DFT results

DD-PBE0 on HSE06 geometries predicts that an oxygen divacancy (v_{O}–v_{O}) in m-ZrO2 (charge +1, spin 1/2, on the O site with 4 Zr at a mean 2.21 Å and the O site with 3 Zr at a mean 2.09 Å, about C1 symmetry, nucleus: Zr with 7 O at 2.06 to 2.27 Å, 3.41 Å from the atom with the most spin) has a net unpaired spin inside the atomic Voronoi polyhedron of 0.005 electrons. DFT-r2SCAN predicts that bulk GaAs (F-43m) in which Si substitutes for 6.25% of the Ga (N_Si = 1.4×10²¹ cm⁻³) (periodic charge-neutral doping, pristine r2SCAN lattice constants, SOC not included) (remark: the same calculation in HSE06 missed its lab check; the sampled k-points may miss some valleys) has an absorption-edge blueshift for the pristine host with as many added electrons and a uniform compensating background of 0.943 eV, an optical mass m_opt with the donors replaced by host atoms and jellium at the same free-electron count of 0.233 m_0 and a bare free-carrier plasmon energy of the impurity-free host with the same number of added electrons in jellium of 2.85 eV. r2SCAN+rVV10 predicts that the etch step CH3Cl(g) → CH3 (on 1 Si) + Cl (on 1 Si) (CH3Cl breaking its C-Cl bond) on clean NiSi(010) (Pnma setting, b the shortest axis) (1.13 nm² supercell) (remark: a structure isn't fully relaxed; the surface is metastable, as it has a lower form) has a r(Cl-C) at the TS, bond broken of 2.27 angstrom and a ν_imag of the transition state (lower bound) of 404 cm^-1. r2SCAN ΔSCF on r2SCAN+rVV10 geometries predicts that a surface Ir atom (bonded to 9 Ir, and to O of the adsorbate; 1.2 Å below the adsorbate-free surface's top heavy atom) beside intact adsorbed iPrOH on Ir(111) surface with a 1/4 ML (2×2) oxygen overlayer in fcc hollow sites (surface concentration Γ = 0.98 nm⁻²) has an Ir 4f7/2 core-level binding energy (CLBE, Fermi-level reference, aligned to one measured peak) of 60.49 eV, an Ir 4f7/2 binding energy shift relative to the substrate peak of -0.32 eV, an initial-state component of the Ir 4f7/2 binding energy shift with respect to the substrate line of -0.34 eV and a ΔBE_final(Ir 4f7/2) vs. substrate peak of 0.02 eV. r2SCAN+rVV10 predicts that the reaction O-H* + MoCl5 → O-MoCl4* + HCl at a full inhibitor layer of butylphosphonic acid (bound by BuPO3H2 + OH* → PC4H10O3* + H2O; 3.3 per nm²) on amorphous HfO2 surface bearing 6.7 OH groups per nm² (surface cell area 1.19 nm²) (remark: not checked against measurements; a higher saddle may lie on the way; an unconfirmed saddle; one patch of a glass that a learned potential made) has an apparent activation energy relative to the separated reactants of 0.18 eV, a reaction barrier from the adsorbed state of 0.76 eV and an E_TS(inhibited) − E_TS(uninhibited), each at its best site of 2.13 eV. LAK with a full core hole on r2SCAN geometries predicts that an O atom (neighbours Ga at 1.92 Å (which has 4 O), Ga at 1.94 Å (4 O), Zn at 1.99 Å (5 O), In at 2.28 Å (6 O); 2.47 Å from the defect) at an O vacancy (charge +2; the missing O was bonded to 2 In and 1 Ga; nearest metals Ga at 2.4 Å, In at 2.5 Å, In at 2.5 Å, Ga at 3.0 Å and Zn at 3.1 Å) in amorphous InGaZnO4 (spectral broadening 1 eV, measured ZnO peak used as the energy calibration standard) (remark: such values missed their lab check; a learned potential made the glass) has an O K-edge absorption onset at a cross section of 0.25 Mb of 532.54 eV, an O K-edge XAS centroid (528–548 eV) of 538.88 eV, a position of the 1st of 3 absorption peaks at the O K edge of 534.9 eV, an energy of the 2nd of 3 peaks in the O K-edge XANES of 539.0 eV and an oxygen K-edge NEXAFS peak position (3rd peak out of 3) of 546.7 eV. r2SCAN+rVV10 gives a surface Ru atom (bonded to 9 Ru, and to W of the adsorbate; 0.1 Å below the adsorbate-free surface's top heavy atom) beside intact adsorbed WF6 on bare Ru(0001) (coverage 0.99 per nm²) a lower end of the Ru–Ru bond-length range of 2.57 angstrom, a largest bond length d(Ru–Ru) of 2.76 angstrom and a d(Ru–W_ads) of 2.42 angstrom. scalar-relativistic PBE0 gives an isolated pair of neutral Li and Zn atoms (lowest electronic state found, head-on collision, by centre-of-mass energy) (remark: not checked against measurements) a minimum approach distance at an energy of 1 eV of 1.935 angstrom, a minimum approach distance at an energy of 3 eV of 1.588 angstrom, a minimum approach distance at an energy of 10 eV of 1.190 angstrom, a minimum approach distance at an energy of 30 eV of 0.889 angstrom, a minimum approach distance at an energy of 100 eV of 0.636 angstrom and a minimum approach distance at an energy of 300 eV of 0.4327 angstrom. ωB97M(2)//PBE0-D3(BJ) gives the gas-phase reaction ScI → Sc + I (remark: not checked against measurements; a ground state's spin is unsure) an enthalpy of bond dissociation at 298 K of 277.6 kJ mol⁻¹. LAK on r2SCAN geometries gives an O atom (bonded to 1 In and 2 Ga; 3.31 Å from the defect) at interstitial H (charge -1; as a hydroxyl; nearest metals Ga at 2.4 Å, Ga at 2.5 Å, Ga at 2.9 Å, In at 3.1 Å and Ga at 3.3 Å) in amorphous In-Ga-Zn oxide (In:Ga:Zn = 1:4:1) (remark: such values missed their lab check; a learned potential made the glass; metals trap two of the electrons, and in HSE06 such forms are almost never as stable as charge +1) an electric quadrupole coupling constant C_Q of the O-17 nucleus of 5.38 MHz. r2SCAN+rVV10 gives the etch step (*Si)3SiF + H(g) → (*Si)2SiHF + *Si• (H• breaking the Si-Si back bond) on Si(111) capped by a monolayer of F, one on each topmost Si (1.15 nm² supercell) (remark: this method missed its lab check on barriers; its electronic state is in doubt; semilocal DFT tends to lower or remove radicals' barriers; the saddle may be that of another motion) a reverse barrier of 0.93 eV. ωB97X-D3(BJ) predicts that gaseous IrClBr⁻ (triplet, anion of: bromochloroiridium) has a R_Ir–Cl of 2.273 angstrom, a R_Ir–Br of 2.399 angstrom and a bromine–iridium–chlorine angle of 180 deg.